DFT results

T-phase (P42/nmc) ZrO2 (101) film with 3 layers of metal ions and vacuum on both sides, Miller indices referred to a 3.6 × 3.6 × 5.2 Å cell, 4 H2O adsorbed per 45 Å² surface cell on each side by r2SCAN+rVV10 (remark: not checked against measurements) → mean interplanar spacing of cation planes 1 and 2 over both film surfaces, indexed from each surface inwards 3.003 Å
free-standing (001) slab of polar orthorhombic (Pca21) Hf0.5Zr0.5O2 with 2 cation layers, polar axis [001], Hf planes alternating with Zr planes, adsorbed F⁻ (positive face) and F on O sites (negative face), each at a coverage of 1 per 26 Å² by r2SCAN+rVV10 (remark: not checked against measurements; it may have no barrier to the lower form; only metastable) → interlayer spacing between cation layers 1 and 2 (numbered from the positively polarized surface) 2.292 Å
a free-standing (010) film of 4 cation layers cut from antipolar orthorhombic (Pbca) HfO2, indexed on a 10.0 × 5.2 × 5.0 Å cell, bare by r2SCAN+rVV10 (remark: not checked against measurements; it may have no barrier to the lower form; only metastable) → mean interplanar spacing of cation planes 1 and 2 over both film surfaces, indexed from each surface inwards 2.489 Å, mean interplanar spacing of cation planes 2 and 3 over both film surfaces, indexed from each surface inwards 2.639 Å